Simulation summary

GaAl2Sb3 (Cc)
functional: DFT (LDA)
remark: doubtful: it includes the strain energy of another functional's geometry
energy of formation: -0.1 eV/atom

Sn2GeSiO8 (Cmm2), -4.5% uniaxial strain along [001]
functional: rigid-ion Morse (force field)
volume: 10 Å³/atom

WMoO6 (Amm2), +3.38% shear strain between [010] and [001]
functional: r2SCAN+rVV10
remark: doubtful
mean electron mass: 0.46 m_e

Al4Te2SeS (P3m1)
functional: PBE+D3(BJ)
remark: without LO-TO splitting
top optical phonon: 456 cm-1

Cu6SnSb (Pmm2)
functional: PET-OMAD-S (machine-learned potential)
volume: 14 Å³/atom

MgZnO2 (P3m1)
functional: DFT-PBE
lattice constant a: 3.297 Å
lattice constant c: 15.66 Å
density: 4.112 g/cm³
mean distance to the nearest neighbour: 1.996 Å

GeSn5N8 (F-43m), -1.5% uniaxial strain along [001]
functional: DFT (r2SCAN)
remark: doubtful
hole mass (harmonic mean over directions): 0.772 m_e

MnBi2Te4, atomically thin sheet
functional: DFT (r2SCAN)
electron affinity: 4.0 eV

La2SO6 (C2/c), +1.6% biaxial strain in the (010) plane
functional: DFT-PBE
volume: 14 Å³/atom

MnN (Fm-3m)
functional: DFT-PBE
net moment: 1.3 μB/atom

TaPbS2 (P63/mmc)
functional: DFT-PBEsol
remark: doubtful
density of states within about 0.2 eV of the Fermi level: 0.386 states/eV per atom

Au4In7Sb (R3m)
functional: DFT-PBE
density of states within about 0.4 eV of the Fermi level: 0.364 states/eV per atom

CdSnO3 (C2/m), -1.2% uniaxial strain along [010]
functional: TPSS
mean electron mass: 0.20 m_e

Mg6S2Se3Te (P3m1)
functional: PET-MAD-S 1.6 (machine-learned potential)
energy of formation: -1.5 eV/atom

Ti4In2CO (P-3m1)
functional: MACE-MPA-0 (machine-learned potential)
elastic constant C44: 64.61 GPa

MgFeO2 (R-3m), -0.8% biaxial strain in the (0001) plane
functional: PET-OMat-S (machine-learned potential)
energy relative to the unstrained cell: 1.156 meV/atom
mean in-plane stress, positive in tension: -2.304 GPa